First-principles data

Q: What does r2SCAN give for Sr₆La₂Al₅Ta₃O₂₄ (R3̄m) (remark: has imaginary modes; without LO-TO splitting)?
A: The maximum zone-center phonon frequency (no LO-TO splitting) is 879 cm^-1.

Task: estimate the r2SCAN+rVV10 and r2SCAN result for SrMg₂As₂ (P3̄m1).
Answer: band center of the strongest IR absorption 252 cm^-1, infrared intensity IIR of the strongest IR-active phonon 894 km/mol, total IR intensity 1561 km/mol and highest longitudinal-optic (LO) polar mode frequency 304 cm^-1